Computed values

compound & symmetry & system & theory & remark & result \\
\hline
non-crystalline HfO₂ on top of a single MoS₂ monolayer & - & Hf atom (bonded to 6 O at 1.92 to 2.39 Å; 2.5 Å from the defect's centre; 6.1 Å into the amorphous HfO2 from the interface) at an O vacancy (charge +2; 4.2 Å into the amorphous HfO2 from the interface) in a stack & HSE06 ΔSCF on HSE06+D3(BJ) geometries & atoms' shifts narrowly missed their lab check; one small model of the interface; the frozen core made Hf's shifts 21% too large in test molecules & ΔBE (Hf 4f, same atom, with defect minus without) 0.78 eV \\
β-trisilicon tetranitride & - & vacancy–boron complex (Vac_N–B_Si), on N bonded to 3 Si at 1.73 Å on average, magnetization 1 μB per cell at charge -1 and 0 μB per cell at charge -2 & DD-r2SCAN & one charge is never the lowest (negative U); the pair isn't bound at some charges; such values missed their lab check & E(q = -1, Req of q = -2) − E(q = -1, Req of q = -1) 2.13 eV; E(q = -2, Req of q = -1) − E(q = -2, Req of q = -2) 1.90 eV \\
AlCl₃ adsorbed on the Al-terminated (110) face of Al₃Ti after preadsorption of 3.6 CH₃CH(CH₃)O species per nm² & - & surface cell area 1.4 nm² & rev-vdW-DF2 & the layer rearranges into a higher form than its reference, and a lower one may exist; an adsorbed state may be short-lived & sum of net atomic Bader charges over the adsorbate -1.32 e; work function shift upon adsorption 0.66 eV; ω_max of the adsorbate (harmonic) 423 cm^-1 \\
a 4-atom Cu cluster on bare cubic TaN(100), distorted & - & lowest form found, unreacted with the surface & r2SCAN+rVV10 & this method missed its lab check; the slab's magnetism may be an artefact; a soft, vacancy-free slab, unlike the real crystal & Eb/n relative to isolated adatoms (positive = attractive) 0.67 eV \\
aqueous reaction Si(NHSiH₃)₂(NH₂)-NHSiH₃ + H₂F₃⁻ (Si–N scission, SiN_x cluster model) & - & with 3 extra explicit water molecules and 1 M etchant, via an associative route & ωB97M-V/C-PCM//B3LYP-D4 & this method missed its lab check; the change with temperature is unreliable; probably overstates the barrier, as another protonated group would leave first; ωB97M-V's Si-N barriers are far below those from measured etch rates & log10 of the pseudo-first-order Eyring rate constant per bond in s⁻¹ at 80 °C and 1 mol/L etchant 5.8 \\
initial complex formed between Hf(CH₃O)₂(NH₂)₂ and NH₃ in the gas phase before protolytic cleavage to Hf(CH₃O)(NH₂)₃ and CH₃OH & - & spin multiplicity 1 & ωB97X-D3(BJ) & - & H–O distance (bond formed in the reaction) 2.79 angstrom; bond order (Mayer) of the H–O bond formed on going from reactants to products 0.00 \\
reaction Ni(CH2CHCH2)(Cp)* → Ni(CH2CHCH2)* + (Cp)* on Ni/Si-terminated NiSi(111) precovered with 7.8 Ni per nm² & - & surface cell area 1.16 nm² & harmonic transition-state theory on optB88-vdW//rev-vdW-DF2 & the same calculation in rev-vdW-DF2 missed its lab check on clean surfaces' barriers; an adsorbed state may be short-lived; only an estimate, as no saddle converged; may be too fast, as any rise to the separated fragments isn't counted & base-10 logarithm of the forward reaction rate constant in s⁻¹ at 200 °C 12.2; base-10 logarithm of the forward reaction rate constant in s⁻¹ at 300 °C 12.3; base-10 logarithm of the forward reaction rate constant in s⁻¹ at 400 °C 12.4 \\
the gas-phase dissociative ionization e⁻ + TeCl(NHtBu) → Te(NHtBu)⁺ + Cl + 2 e⁻ & - & - & B2GP-PLYP-D3(BJ)//ωB97X-D3(BJ) & not checked against measurements; a ground state's spin is unsure & reaction threshold energy from thermochemistry at 0 K 10.13 eV \\
the intermediate in the aqueous cleavage of the Si-O bond of Si(OH)3-OH by acid hydrolysis with H3O⁺ & - & 2 further explicit waters, etchant at 1 mol/L, associative path; at this point: adduct & ωB97M-V/SMD//B3LYP-D4 & - & Wiberg bond index of the Si–O bond to the leaving group 0.41; q_IAO(central Si) 1.91 e; IAO charge q(O) of the leaving atom -0.70 e \\
diamond (carbon) & - & aluminum–aluminum complex (Al_C–Al_C), charge +1, spin 1/2, about Cs symmetry, nucleus: Al with 9 C at 1.78 to 2.13 Å and 1 Al at 2.19 Å, part of the defect, 3.56 Å from the atom with the most spin & r2SCAN on HSE06 geometries & the isotropic part lacks core polarization & isotropic component of the aluminum-27 hyperfine interaction -4.13 MHz; ²⁷Al dipolar hyperfine coupling b (A∥ = a_iso + 2b) 1.60 MHz \\
hydroxylated wurtzite-structure ZnO(101̄0) slab with 3.0 on-top OH, 3.0 bridging OH and 3.0 H₂O per nm² & - & reaction O-H* + SiH2Cl2 → O-SiH2Cl* + HCl (first ligand exchange), 1.34 nm² surface cell & transition-state theory on rev-vdW-DF2//r2SCAN+rVV10 & r2SCAN+rVV10 missed its lab check on barriers; a higher saddle may lie on the way & log10 of the number of barrier crossings per second per free site from the gas at 1 Torr, 100 °C 1.8; log10 of the number of barrier crossings per second per free site from the gas at 1 Torr, 200 °C 1.7; log10 of the number of barrier crossings per second per free site from the gas at 1 Torr, 300 °C 1.6; log10 of the number of barrier crossings per second per free site from the gas at 1 Torr, 400 °C 1.6; lg(k/s⁻¹), adsorbed state → TS, at 100 °C 4.1; lg(k/s⁻¹), adsorbed state → TS, at 200 °C 6.1 \\
GaAs & F-43m & ordered alloy with Se on 1 of 8 As sites, neutral Ga8As7Se cell of symmetry F-43m, in tension along [111], other stresses relaxed & r2SCAN & - & volume strain εV in tension at ε = 13.2% 8.6 %; volume strain εV in tension at ε = 13.8% 9.0 %; volume strain εV in tension at ε = 14.4% 9.6 %; volume strain εV in tension at ε = 15% 10.2 % \\